When Hf3WCN3 [Amm2] is calculated with HSE06, the N(E) within ~0.2 eV of EF is 0.236 states/eV per atom.
We ran WC on Pd₃W [I4/mmm, no. 139] (uniaxially strained by -1% along [110]) and found that its N(E) within ~0.2 eV of EF is 0.649 states/eV per atom and its mean Fermi speed is 3.926 10⁵ m/s.